Simulation summary

According to r2SCAN meta-GGA, orthorhombic Ti<sub>5</sub>B<sub>6</sub> (space group Cmmm) has a states at the Fermi level per eV per atom of its element (Ti 3d) of 0.68 and a states at the Fermi level per eV per atom of its element (B 2p) of 0.062.